compound	case	theory	Mg 2p3/2 BE shift from the substrate signal [eV]	Mg 2p3/2 BE shift from the substrate line (initial-state part only) [eV]	core-hole screening contribution to the Mg 2p3/2 BE shift relative to the substrate signal [eV]
bare MgO(100) surface	surface Mg atom (bonded to 5 O, and to N of the adsorbate; 0.1 Å above the adsorbate-free surface's top heavy atom) beside intact adsorbed NH3, coverage 0.71 per nm²	r2SCAN ΔSCF on r2SCAN+rVV10 geometries	0.40	0.16	0.24